NbSnSe4 (C2/m)
functional: r2SCAN+rVV10
D(E) averaged from about 0.2 eV below to about 0.2 eV above EF: 0.406 states/eV per atom

CaIrPb2 (Cmcm, #63), biaxially strained by -2% in the (001) plane
functional: vdW-DF-cx
D(E) averaged from about 0.2 eV below to about 0.2 eV above EF: 0.509 states/eV per atom

BaInSn4 (Immm, #71)
functional: SCAN+rVV10
D(E) averaged from about 0.2 eV below to about 0.2 eV above EF: 0.381 states/eV per atom

La2CuN3 (Immm, #71)
functional: r2SCAN
D(E) averaged from about 0.2 eV below to about 0.2 eV above EF: 0.496 states/eV per atom
degree of spin polarisation around EF: -50.61 %
maximum site-projected spin moment: 0.140 Bohr magnetons

Nb4Pt5Pd (P4/mmm, #123)
functional: r2SCAN+SOC
D(E) averaged from about 0.2 eV below to about 0.2 eV above EF: 0.612 states/eV per atom

ZrTe2 (R-3m, #166)
functional: r2SCAN+D3(BJ)
remark: doubtful: the average over energy may be far from the value at the Fermi level itself, and can even change the other way
D(E) averaged from about 0.2 eV below to about 0.2 eV above EF: 0.214 states/eV per atom

D022 TaAl3
functional: WC
D(E) averaged from about 0.2 eV below to about 0.2 eV above EF: 0.170 states/eV per atom
Fermi-surface average of vF: 3.242 10⁵ m/s

IrCo8 (I4/mmm), at 12 GPa
functional: r2SCAN-L
D(E) averaged from about 0.2 eV below to about 0.2 eV above EF: 1.107 states/eV per atom
degree of spin polarisation around EF: -56.35 %
maximum site-projected spin moment: 1.675 Bohr magnetons

V3Ni (Pm-3n, #223)
functional: optB88-vdW
D(E) averaged from about 0.2 eV below to about 0.2 eV above EF: 1.507 states/eV per atom

Cr3C2 (P4/mbm, #127), biaxially strained by +1.5% in the (110) plane
functional: PBEsol
D(E) averaged from about 0.2 eV below to about 0.2 eV above EF: 0.948 states/eV per atom
E(ε) − E(0): 6.174 meV atom⁻¹
average of the two in-plane principal stresses (tension taken as positive): 8.008 GPa

RhPd3 (Pmmn, #59)
functional: PBEsol
remark: doubtful
D(E) averaged from about 0.2 eV below to about 0.2 eV above EF: 1.755 states/eV per atom

La2Pd3CuGa4 (P-4m2, #115), uniaxial strain ∥ [100]: -1.6%
functional: r2SCAN
remark: doubtful
D(E) averaged from about 0.2 eV below to about 0.2 eV above EF: 0.600 states/eV per atom
E(ε) − E(0): 1.469 meV atom⁻¹

CuAg6Bi2 (P-62m, #189), lattice parameters set to CuAg6Sb2 values
functional: PBEsol
remark: doubtful: the k-mesh, or the interpolation on it, may be too coarse
D(E) averaged from about 0.2 eV below to about 0.2 eV above EF: 0.299 states/eV per atom

Nb5MoCo4 (P4/mmm, #123)
functional: PBEsol
D(E) averaged from about 0.2 eV below to about 0.2 eV above EF: 1.119 states/eV per atom

KSmO2 (R-3m), +2.25% uniaxial strain along [11-20], other dimensions held
functional: PBEsol
D(E) averaged from about 0.2 eV below to about 0.2 eV above EF: 1.600 states/eV per atom
Fermi-surface average of vF: 0.510 10⁵ m/s
degree of spin polarisation around EF: 100 %
maximum site-projected spin moment: 5.036 Bohr magnetons
E(ε) − E(0): 3.981 meV atom⁻¹
uniaxial normal stress (compression negative): 3.538 GPa

Au2GaSn2 (Cmc21, #36)
functional: r2SCAN
D(E) averaged from about 0.2 eV below to about 0.2 eV above EF: 0.246 states/eV per atom

AuAlTi2O6 (P4/mmm, #123)
functional: AM05
remark: doubtful: the average over energy may be far from the value at the Fermi level itself, and can even change the other way
D(E) averaged from about 0.2 eV below to about 0.2 eV above EF: 0.224 states/eV per atom

WInOBr4 (C2/m, #12), biaxially strained by -4.5% in the (100) plane, cell otherwise fixed
functional: rev-vdW-DF2
D(E) averaged from about 0.2 eV below to about 0.2 eV above EF: 0.760 states/eV per atom
E(ε) − E(0): 59.10 meV atom⁻¹
average of the two in-plane principal stresses (tension taken as positive): -9.165 GPa

TiW2Al6 (C222, #21), at p = 6 GPa
functional: r2SCAN+rVV10
D(E) averaged from about 0.2 eV below to about 0.2 eV above EF: 0.711 states/eV per atom

FeCo3Pt (P21/m, #11), at p = 12 GPa
functional: HSE06
D(E) averaged from about 0.2 eV below to about 0.2 eV above EF: 0.264 states/eV per atom
maximum site-projected spin moment: 3.362 Bohr magnetons

Ti4IrCo (P4/mmm, #123), +1.2% [100]/[001] shear strain
functional: AM05+SOC
D(E) averaged from about 0.2 eV below to about 0.2 eV above EF: 0.655 states/eV per atom

WCuRu3 (Cm, #8)
functional: PBEsol
D(E) averaged from about 0.2 eV below to about 0.2 eV above EF: 0.790 states/eV per atom

Hf3Ga3Al2 (Pmmm, #47)
functional: rev-vdW-DF2
D(E) averaged from about 0.2 eV below to about 0.2 eV above EF: 0.484 states/eV per atom

W2Pt4Ni3 (C2/m, #12)
functional: r2SCAN
D(E) averaged from about 0.2 eV below to about 0.2 eV above EF: 0.444 states/eV per atom

Sc4ZrNi5 (P4/mmm, #123)
functional: HSE06
D(E) averaged from about 0.2 eV below to about 0.2 eV above EF: 0.441 states/eV per atom

Sn3Ga (Pm-3m, #221)
functional: r2SCAN
D(E) averaged from about 0.2 eV below to about 0.2 eV above EF: 0.521 states/eV per atom
second-order elastic constant C11: 49.63 GPa
second-order elastic constant C12: 51.84 GPa
second-order elastic constant C44: 10.93 GPa

HfZrSi2 (P4/mmm, #123), uniaxial strain ∥ [100]: +2%
functional: LDA
D(E) averaged from about 0.2 eV below to about 0.2 eV above EF: 0.255 states/eV per atom
Fermi-surface average of vF: 3.749 10⁵ m/s

Lu4ZrAg5 (P4/mmm), +3.6% shear strain between [001] and [110]
functional: MGGAC
D(E) averaged from about 0.2 eV below to about 0.2 eV above EF: 0.788 states/eV per atom

Li3In (I4/mmm, #139), lattice parameters set to Pd3In values
functional: HSE12s
D(E) averaged from about 0.2 eV below to about 0.2 eV above EF: 0.322 states/eV per atom
Fermi-surface average of vF: 9.699 10⁵ m/s
second-order elastic constant C11: 39.93 GPa
second-order elastic constant C12: 46.05 GPa
second-order elastic constant C13: 44.86 GPa
second-order elastic constant C33: 36.13 GPa

Ca2MgAuN (P4/mmm, #123), lattice parameters set to Ca2MgZnN values
functional: HSE06
D(E) averaged from about 0.2 eV below to about 0.2 eV above EF: 0.412 states/eV per atom
modulus of rigidity (Hill average): 30.14 GPa
E_Hill: 76.66 GPa
second-order elastic constant C11: 101.2 GPa
second-order elastic constant C12: 21.50 GPa
second-order elastic constant C13: 36.38 GPa

Cu2RhAl3 (P4/mmm, #123)
functional: LDA
D(E) averaged from about 0.2 eV below to about 0.2 eV above EF: 0.358 states/eV per atom

HfZr4Hg (P4/mmm, #123), lattice parameters set to HfZr4Zn values
functional: r2SCAN
D(E) averaged from about 0.2 eV below to about 0.2 eV above EF: 1.240 states/eV per atom
modulus of rigidity (Hill average): 26.66 GPa
E_Hill: 74.06 GPa
second-order elastic constant C11: 158.1 GPa
second-order elastic constant C12: 63.15 GPa
second-order elastic constant C13: 115.6 GPa